DFT results

- BaNb2V2O11 (R-3m): r2SCAN shifted to the HSE06 gap refractive index at long wavelengths 2.08, electronic permittivity 4.31, refractive index at 589 nm 2.16, birefringence at long wavelengths 0.005, birefringence at 589 nm 0.006, Abbe number 19
- La2SiO4Se (Pbcm): r²SCAN elastic constant (C11) 200 GPa, elastic constant (C12) 76.5 GPa, elastic constant (C13) 52.8 GPa, elastic constant (C22) 166 GPa, elastic constant (C23) 66.6 GPa, elastic constant (C33) 178 GPa